{"compound": "tetragonal WVTaSi₆", "space_group": "I4mm", "method": "MACE-MPA-0 (machine-learned potential)", "remark": "without LO-TO splitting", "ω_max(Γ) [cm⁻¹]": 391}